Within HSE06+BSE, Ga₂Sc₂BN₅ (No. 44) (on the lattice of Ga2Al2BN5) is found to have a binding energy of the lowest zero-momentum exciton of 0.284 eV and a refractive index n at 589 nm with electron-hole interaction of 2.524.
Within SCAN+rVV10, Cu₂VTe₄ (No. 111) is found to have an enthalpy of formation of -0.14 eV atom⁻¹.
Zn₄S₃Se (No. 115) was studied in HSE06 hybrid DFT, where its calculated band-gap energy equals 3.03 eV.
Within mTASK, Al₂S₂ClBr (No. 8) (+2.4% biaxial strain in the (010) plane) is found to have a calculated band-gap energy of 5.33 eV.
CaRhN (No. 123) was studied in MS-PBEl, where its volume per atom equals 16.6 A^3/atom.
Within PET-OMat-S (machine-learned potential), WPtGe (No. 129) is found to have a lowest q = 0 optical phonon frequency ν_opt (minus sign if imaginary) of 23.48 cm⁻¹.
Cu₂InGaO₄ (No. 12) was studied in GGA-PBEsol, where its volume per atom equals 12.3 A^3/atom.
Within MACE-MPA-0 (machine-learned potential), Sc₃Pd₂Ni (No. 123) (-2% uniaxial strain along [110]) is found to have a volume per atom of 17.3 A^3/atom.